Computed values

Q: What does r2SCAN meta-GGA give for Ba2SrWO6 (space group C2/m)?
A: The ε<sub>s</sub> is 24.9.

Q: What does r2SCAN+U and HSE06 give for Y2MgCoO6 (space group P21/c)?
A: The ε<sub>s</sub> is 16.0.

Task: estimate the r2SCAN meta-GGA result for hexagonal Zr<sub>2</sub>N<sub>2</sub>Se (space group P6<sub>3</sub>/mmc, hexagonal).
Answer: ε<sub>s</sub> 22.9

Task: estimate the r2SCAN+U and HSE06 result for monoclinic Ca<sub>2</sub>CrTaO<sub>6</sub> (space group C2/m, monoclinic).
Answer: ε<sub>s</sub> 23.4

Q: What does r2SCAN meta-GGA give for hexagonal Er<sub>3</sub>CuSnS<sub>7</sub> (space group P6<sub>3</sub>, hexagonal)?
A: The ε<sub>s</sub> is 15.6.

Task: estimate the r2SCAN and r2SCAN+rVV10 result for rhombohedral Ba<sub>3</sub>SmInS<sub>6</sub> (space group R-3c, rhombohedral).
Answer: ε<sub>s</sub> 14.8

Task: estimate the r2SCAN meta-GGA result for monoclinic Ba<sub>2</sub>V<sub>2</sub>O<sub>7</sub> (space group C2/m, monoclinic).
Answer: ε<sub>s</sub> 9.5
Measurements on Ba2V2O7 (P-1) find a static permittivity of 7 (ceramic, microwave frequency, sintered at 950 C).

Q: What does r2SCAN and r2SCAN+rVV10 give for cubic BaCl<sub>2</sub> (space group Fm-3m, cubic)?
A: The ε<sub>s</sub> is 6.8.
Experimentally, BaCl2 (Pnma) has a static permittivity of 9.81 (298 K).

Task: estimate the r2SCAN meta-GGA result for tetragonal Al<sub>2</sub>GeS (space group I-42d, tetragonal).
Answer: ε<sub>s</sub> 12.2

Q: What does PBEsol+U give for TcCl3 (space group C2/m)?
A: The ε<sub>s</sub> is 4.7.

Task: estimate the r2SCAN meta-GGA result for triclinic Sc<sub>4</sub>Zr<sub>3</sub>O<sub>12</sub> (space group P1, triclinic).
Answer: ε<sub>s</sub> 24.9

Q: What does r2SCAN meta-GGA give for LiH3As2O7 (space group C2/m)?
A: The ε<sub>s</sub> is 6.0.

Task: estimate the r2SCAN and r2SCAN+rVV10 result for LaAuTe2 (space group Pbcm).
Answer: ε<sub>s</sub> 21.0

Q: What does r2SCAN and HSE06 give for tetragonal YCu<sub>2</sub>O<sub>4</sub> (space group I4<sub>1</sub>/a, tetragonal)?
A: The ε<sub>s</sub> is 11.4.

Q: What does r2SCAN and r2SCAN+rVV10 give for rhombohedral YAg<sub>3</sub>Te<sub>3</sub> (space group R-3, rhombohedral)?
A: The ε<sub>s</sub> is 17.0.

Task: estimate the r2SCAN+U and HSE06 result for monoclinic Ca<sub>2</sub>MnHfO<sub>6</sub> (space group P2<sub>1</sub>/c, monoclinic).
Answer: ε<sub>s</sub> 23.1

Q: What does r2SCAN meta-GGA give for Sr3WO6 (space group P21/c)?
A: The ε<sub>s</sub> is 20.5.

Q: What does r2SCAN meta-GGA give for monoclinic AuGaS<sub>2</sub> (space group Cc, monoclinic)?
A: The ε<sub>s</sub> is 9.3.

Q: What does r2SCAN meta-GGA give for ordered Ba<sub>0.5</sub>Ca<sub>0.5</sub>O (space group Pnma, No. 62)?
A: The ε<sub>s</sub> is 17.2.

Q: What does r2SCAN and HSE06 give for Bi2Cu5B4O14 (space group P-1)?
A: The ε<sub>s</sub> is 9.9.

Q: What does r2SCAN and PBEsol+U give for orthorhombic AgCrHfSe<sub>4</sub> (space group Imma, orthorhombic)?
A: The ε<sub>s</sub> is 28.4.

Task: estimate the r2SCAN meta-GGA result for monoclinic Rb<sub>6</sub>Te<sub>2</sub>O<sub>9</sub> (space group C2/c, monoclinic).
Answer: ε<sub>s</sub> 7.5

Q: What does r2SCAN+U and HSE06 give for trigonal BaCrAsO<sub>6</sub> (space group P312, trigonal)?
A: The ε<sub>s</sub> is 14.1.

Q: What does r2SCAN meta-GGA give for monoclinic LiGaW<sub>2</sub>O<sub>8</sub> (space group P2/c, monoclinic)?
A: The ε<sub>s</sub> is 16.9.